{"compound": "indium gallium zinc oxide (InGaZnO4)", "space_group": "P2/m, no. 10", "system": "F-Li pair (F_O–Li_Zn), Ga and Zn ordered in rows, charge 0, on the O site with 1 Zn at 1.98 Å and 3 In at 2.15 to 2.17 Å, atom: Li with 4 O at 1.94 to 2.18 Å and 1 F at 2.10 Å, part of the defect", "method": "r²SCAN ΔSCF", "remark": "such values missed their lab check, which had only other elements", "Li 1s core-level binding energy shift relative to substitutional Li on the Zn site in charge state -1 [eV]": 0.60, "initial-state component of the Li 1s XPS chemical shift, referenced to lithium substituting for zinc in the -1 charge state [eV]": 0.54, "final-state component of the Li 1s CLS (vs. Li_Zn with q = -1) [eV]": 0.06}